formula & space group & case & method & remark & result \\
\hline
AgCrTe2 & R-3m & (10-10) surface, 4.5 Å film & DFT-r2SCAN & - & E$_{vac}$ − E$_{F}$ 4.92 eV \\
ZrTi2Nb2N5 & I4mm & - & optPBE-vdW & - & average DOS within approximately ±0.4 eV of the Fermi level 0.417 states/eV per atom \\
trinickel silicide(100) surface & I4/mmm, tetragonal & 7.0 Å film & DFT-HSE06 & - & E$_{vac}$ − E$_{F}$ 4.74 eV \\
AlFO$_{4}$Se & P-1, triclinic & neutral F interstitial (F$_{\mathrm{i}}$), 28-atom cell, from the pure elements & WC & doubtful: it includes the strain energy of another functional's geometry & formation energy 0.92 eV \\